Task: estimate the r²SCAN result for monoclinic YAM.
Answer: modulus of elasticity in shear 70 GPa and elastic modulus (E) 181 GPa

Q: What does r²SCAN give for hafnium telluride (Hf3Te2) in #139?
A: The modulus of elasticity in shear is 29 GPa and the elastic modulus (E) is 70 GPa.

Q: What does r²SCAN give for Ac1 Ca2 I4 P1 in #156?
A: The modulus of elasticity in shear is 7 GPa and the elastic modulus (E) is 18 GPa.

Task: estimate the r2SCAN+U result for Y2Be2MnSi2O10 in P21/c.
Answer: modulus of elasticity in shear 91 GPa and elastic modulus (E) 228 GPa

Task: estimate the r²SCAN result for intermetallic Sc2Pd3Ga in #164.
Answer: modulus of elasticity in shear 17 GPa and elastic modulus (E) 49 GPa

Q: What does r²SCAN give for NaTa11B4Bi2 in I-4m2?
A: The modulus of elasticity in shear is 57 GPa and the elastic modulus (E) is 148 GPa.

Q: What does r2SCAN+rVV10 give for Ge1 H2 I1 Si4 in #12?
A: The modulus of elasticity in shear is 18 GPa and the elastic modulus (E) is 44 GPa.

Q: What does r²SCAN give for As1 Cu1 O1 Th1 in #129?
A: The modulus of elasticity in shear is 69 GPa and the elastic modulus (E) is 177 GPa.

Q: What does r²SCAN give for Ti5SiSb3 in Pnma?
A: The modulus of elasticity in shear is 56 GPa and the elastic modulus (E) is 143 GPa.

Task: estimate the r²SCAN result for mercury beryllium telluride (HgBe7Te8) in #111.
Answer: modulus of elasticity in shear 36 GPa and elastic modulus (E) 88 GPa

Task: estimate the r²SCAN result for Hf3 O12 Te2 in #230.
Answer: modulus of elasticity in shear 96 GPa and elastic modulus (E) 242 GPa

Task: estimate the r2SCAN+rVV10 result for Ba6Hf3O10(O2)2 in C2/c.
Answer: modulus of elasticity in shear 70 GPa and elastic modulus (E) 177 GPa

Task: estimate the r2SCAN+rVV10 result for As1 Be1 I1 Zn1 in #33.
Answer: modulus of elasticity in shear 22 GPa and elastic modulus (E) 54 GPa

Q: What does r²SCAN give for Se4 Te2 W3 in #63?
A: The modulus of elasticity in shear is 24 GPa and the elastic modulus (E) is 58 GPa.

Task: estimate the r2SCAN+rVV10 result for Rh8CdZn7Sb8 in Fm-3m.
Answer: modulus of elasticity in shear 37 GPa and elastic modulus (E) 99 GPa

Task: estimate the r²SCAN result for As1 Hf1 Si1 in #62.
Answer: modulus of elasticity in shear 71 GPa and elastic modulus (E) 181 GPa

Task: estimate the r²SCAN result for CuAu6Al2 in Fmmm.
Answer: modulus of elasticity in shear 22 GPa and elastic modulus (E) 62 GPa

Task: estimate the r²SCAN result for yttrium platinum germanide (Y3Pt4Ge6) in #11.
Answer: modulus of elasticity in shear 40 GPa and elastic modulus (E) 108 GPa

Q: What does r²SCAN give for CoGe2 (cobalt digermanide) in #140?
A: The modulus of elasticity in shear is 80 GPa and the elastic modulus (E) is 203 GPa.

Task: estimate the r²SCAN result for lutetium gold oxide (LuAu3O6) in #152.
Answer: modulus of elasticity in shear 38 GPa and elastic modulus (E) 101 GPa

Q: What does r²SCAN give for titanium tungsten carbide (Ti3W4C7) in #146?
A: The modulus of elasticity in shear is 215 GPa and the elastic modulus (E) is 530 GPa.

Task: estimate the r²SCAN result for RbNbTe2 in P63/mmc.
Answer: modulus of elasticity in shear 29 GPa and elastic modulus (E) 72 GPa

Q: What does r2SCAN+D4 give for La2PtAuBi2 in P-3m1?
A: The modulus of elasticity in shear is 31 GPa and the elastic modulus (E) is 83 GPa.

Q: What does r²SCAN give for barium copper tungsten oxide (Ba2CuWO6) in #139?
A: The modulus of elasticity in shear is 64 GPa and the elastic modulus (E) is 165 GPa.